DFT results

When Ag6Si [R-3m] is calculated with LDA, the energy of formation is 0.09 eV per atom. We ran RPA@r2SCAN on AgTePSe [R3m] and found that its energy of formation is 0.17 eV per atom. When C4 Mg1 O4 [I4₁/amd] is calculated with HSE, the energy of formation is -0.99 eV per atom. When As3 Cs1 Hg1 O6 [R3] is calculated with GGA-PBEsol, the energy of formation is -1.18 eV per atom.